Crystal & Symmetry & Case & Theory & Remark & Vacuum work function [eV] \\
\hline
(1 0 1)-oriented tetragonal MoIr surface & P4/mmm, #123 & 8.9 Å film & HISS+SOC & - & 5.14 \\
(1 0 1)-oriented tetragonal Ta4CoSi surface & P4/mcc, #124 & 7.7 Å film & HISS & - & 4.33 \\
(1 1 0)-oriented tetragonal TiMo2 surface & I4/mmm, #139 & 11.0 Å film & r²SCAN & - & 4.54 \\
InBi & - & (010)-oriented slab, about 8 Å thick (on the ordered crystal's own axes) & TASK & doubtful: the run may have ended in a false, metastable or unconverged electronic or spin state & 4.00 \\
Nb8Ru & - & (101) film, about 9 Å thick ({310} on the underlying cubic axes), with Ta for the outermost Nb & vdW-DF3-opt1 & - & 4.02 \\
(1 1 0)-oriented cubic Ti3Ir surface & Fm-3m, #225 & 11.0 Å film & r2SCAN+SOC & - & 4.31 \\
MgIn8 & - & (001)-oriented slab, about 10 Å thick & GAM & - & 3.79 \\
Pt2Cu13 & P-1 & (010) surface, 10.7 Å film & rev-vdW-DF2 & - & 4.89 \\
(10-10)-oriented hexagonal Zr3Pt2PdZn3 surface & P-62m, #189 & 18.6 Å film & r2SCAN+SOC & - & 4.05 \\
(11-20)-oriented trigonal TiNb2Ru3 surface & P-3m1, #164 & 6.6 Å film & r²SCAN & - & 4.57 \\
(0 0 1)-oriented orthorhombic Cu2In surface & Cmcm, #63 & 4.3 Å film & r2SCAN+D4 & - & 4.49 \\
La5RuTe4 & I4/m & (001) surface, 12.8 Å film & HSE & - & 3.21 \\
NbS2 & R3m & sheet, 2 layers & vdW-DF2 & - & 5.70 \\
trigonal SiTe & P-3m1, #164 & 2D sheet, 1 layer & MS-PBEl & - & 3.60 \\
(1 0 0)-oriented tetragonal Co2Ni surface & I4/mmm, #139 & 6.1 Å film & DFT-LDA & - & 4.49 \\
(10-11)-oriented trigonal La6AuAg2 surface & P-3m1, #164 & 8.5 Å film & HSE & - & 2.61 \\
AgZn4 & I4/m & (110) surface, 4.3 Å film & SCAN+rVV10 & - & 4.35 \\
(1 0 0)-oriented monoclinic V7W2Mo2 surface & C2/m, #12 & 5.4 Å film & GGA-PBEsol & - & 3.67 \\
(1 0 0)-oriented tetragonal CaRh2Ge2 surface & P4/nmm, #129 & 8.4 Å film & HSE & - & 4.06 \\
Sr2Ag & I4/mcm & (101) surface, 13.2 Å film & HSE12s & - & 2.56 \\
(0001)-oriented rhombohedral Au2Cu3 surface & R-3m, #166 & 14.3 Å film & HSE12 & - & 4.39 \\
BaPtAuBi2 & - & (100)-oriented slab, about 10 Å thick (on the ordered crystal's own axes) & r²SCAN & - & 3.63 \\
Ir2MnTe6 & C2/m & (010) surface, 7.9 Å film & GGA-PBEsol & - & 4.76 \\
Ni2SnSb & - & (010) film, about 10 Å thick (on the ordered crystal's own axes), with In for the outermost Sn & DFT-LDA & - & 4.38 \\
(1 0 0)-oriented tetragonal CaMgSb surface & I4/mmm, #139 & 6.6 Å film & DFT-LDA & - & 3.27 \\
(1 0 1)-oriented tetragonal Nb2Ir2In surface & P4/mbm, #127 & 9.6 Å film & r²SCAN & - & 4.00 \\
LaZn2In & - & (001)-oriented slab, about 8 Å thick (on the ordered crystal's own axes), with Sn for the outermost In & BEEF-vdW & - & 3.54 \\
SrLa4Pt4 & - & (100)-oriented slab, about 10 Å thick (on the ordered crystal's own axes), with Y for the outermost La & v2-sregTM & - & 3.23 \\
(10-10)-oriented hexagonal Ti6Ga2As surface & P-62m, #189 & 6.0 Å film & GGA-PBEsol & - & 4.11 \\
MnFe6Al5 & - & (010) film, about 12 Å thick ({110} on the underlying cubic axes), with Mg for the outermost Al & DFT-LDA & - & 3.31 \\
(1 1 0)-oriented tetragonal Sc5GaTe4 surface & I4/m, #87 & 12.9 Å film & r²SCAN & - & 3.32 \\
CuP4 & - & (010)-oriented slab, about 7 Å thick & HSE & - & 5.29 \\